First-principles data

formula	case	functional	total IAO charge on the outer water molecules [e]
[Au(C₂H₄NO₂)(H₂O)] in water	linear, singlet, ligand bound by 1 amine N; ligand, in any protonation state: glycinate	ωB97M-V/SMD//B3LYP-D4 with 12 explicit outer waters	-0.04
aqueous-phase [Co(C₂H₇O₇P₂)(H₂O)₄]+	octahedral, quartet, ligand bound by 2 phosphoryl O, protonated at alcohol O and phosphoryl O ×3; ligand, in any protonation state: 1-hydroxyethane-1,1-diphosphonate	ωB97M-V/SMD//B3LYP-D4 with 12 explicit outer waters	0.42